DFT results

compound	space group	system	functional	height above the unrelaxed step edge [Å]	offset from the unrelaxed step edge towards the lower terrace [Å]	shortest S-Cu distance [Å]
Cu	Fm-3m	adsorbed atomic S on the (100) surface, unreconstructed, with the step along [011], on the vicinal (9 -1 1) surface with terraces 11.4 Å wide, one S per 7.6 Å of step, with S at the step, bonded to 2 Cu of the step's foot, 2 Cu of the terrace and 1 Cu of the step's edge	PBEsol	-0.30	2.52	2.30